YLuV2O8 [I-4] / PBE+U (remark: doubtful) / average electron effective mass: 3.02 m₀
Hf2ZrSnSe4Te3S, freestanding sheet / PBEsol / average nearest-neighbor distance ⟨dNN⟩: 2.671 Å / thickness between the outermost atoms: 3.388 Å / lattice parameter a: 7.678 Å / b-axis lattice constant: 13.33 Å / Zr–neighbour distance averaged over the 6 closest atoms: 2.736 Å / Sn–neighbour distance averaged over the 6 closest atoms: 2.832 Å